DFT results

ordered InP₀.₂As₀.₈ in I-4m2, tetragonal, (001)-plane biaxial strain: +2.4% / DFT-LDA / strain energy 7.390 meV/atom / mean biaxial stress (tension positive) 1.788 GPa
ordered Mg₀.₇₅Zn₀.₂₅O in P-6m2, hexagonal, (0001)-plane biaxial strain: -0.75% / r2SCAN meta-GGA / strain energy 1.167 meV/atom / mean biaxial stress (tension positive) -2.123 GPa